[harmonic transition-state theory on RPBE//rev-vdW-DF2] step in which adsorbed CH3C(CH2)C(CH2)(CH3)O and adsorbed O react to give adsorbed CH3C(CH2)(O)C(CH2)CH2 and adsorbed OH on Ru(10-11): log10 of the forward rate coefficient in s⁻¹ per surface site at 200 °C, for unit coverages of the reactants = -2.5, log10 of the forward rate coefficient in s⁻¹ per surface site at 300 °C, for unit coverages of the reactants = 0.2, log10 of the forward rate coefficient in s⁻¹ per surface site at 400 °C, for unit coverages of the reactants = 2.1, 300 °C reverse rate constant per site at unit coverages, log10(k/s⁻¹) = 2.5
[harmonic transition-state theory on r2SCAN+rVV10//rev-vdW-DF2] loss of one H atom from adsorbed CH2OH to the Mo(111) surface, leaving CHOH* and H* (remark: the same calculation in rev-vdW-DF2 missed its lab check on barriers): log₁₀ of the forward rate constant k_f (s⁻¹) at 200 °C = 6.8, log₁₀ of the forward rate constant k_f (s⁻¹) at 300 °C = 7.9, log₁₀ of the forward rate constant k_f (s⁻¹) at 400 °C = 8.7, 300 °C reverse rate constant per site at unit coverages, log10(k/s⁻¹) = 6.6